{"formula": "Au5Ag4In2", "sg": "Pbam", "xc": "TASK", "DOS near E_F (about ±0.4 eV) [states/eV per atom]": 0.258}
{"formula": "alpha-B", "sg": "R-3m", "case": "(10-11) surface, 12.0 Å film", "measured": "B (phase not stated): work function = 4.45 eV (relatively uncertain, thermionic emission)", "xc": "PBEsol", "work function Φ [eV]": 4.7}
{"formula": "VWGe4", "sg": "P4/mmm", "case": "(110) surface, 4.6 Å film", "xc": "SevenNet-l3i5 (machine-learned potential)", "surface energy per unit area [J/m^2]": 0.8}
{"formula": "ordered In0.25Ga0.25Al0.5P", "sg": "#121", "case": "(1 0 0) surface plane, 8.4 Å film", "xc": "HSE12", "computed bandgap energy [eV]": 1.9}
{"formula": "Ba4SeTe3", "sg": "Pmmm", "xc": "HSE06", "computed largest E_g near the Fermi energy [eV]": 2.359, "computed energy gap between occupied and unoccupied states [eV]": 2.359}
{"formula": "Pt3NaO4", "sg": "#223", "case": "Mn_Pt defect, 1 in 12", "xc": "r²SCAN", "unit cell dimension a [Å]": 5.685, "mean dopant–neighbour distance over the 4 closest atoms [Å]": 1.936, "per-atom volume change ΔV/V_0 [%]": -0.770}
{"formula": "Cd3AlTi12P2", "sg": "#174", "xc": "PET-OMat-S (machine-learned potential)", "transverse elastic wave velocity in the polycrystal [km/s]": 2.654, "Debye characteristic temperature from elastic data [K]": 343.3}
{"formula": "Mg3HgS4", "sg": "Cmmm", "case": "neutral Hg vacancy, 32-atom cell", "xc": "MS0", "remark": "doubtful: the moment doesn't fit the electron count, so bands are partly filled on this k-mesh", "computed largest E_g near the Fermi energy [eV]": 1.199, "computed energy gap between occupied and unoccupied states [eV]": 0.000}
{"formula": "NbVC", "sg": "C2/m", "xc": "PBEsol", "DOS near E_F (about ±0.4 eV) [states/eV per atom]": 0.613}
{"formula": "Al7P4As3", "sg": "#8", "case": "Va_Al^{×} defect (site 1 of 7), 42-atom cell, from the pure elements", "xc": "r2SCAN+D3(BJ)-ATM", "remark": "doubtful: it includes the strain energy of another functional's geometry", "formation energy E_f [eV]": 5.1}
{"formula": "TiHoGe", "sg": "#129", "xc": "SCAN+rVV10", "computed bandgap energy [eV]": 0.0}
{"formula": "Rh2MgSi", "sg": "#63", "xc": "r2SCAN+SOC", "DOS near E_F (about ±0.4 eV) [states/eV per atom]": 0.487}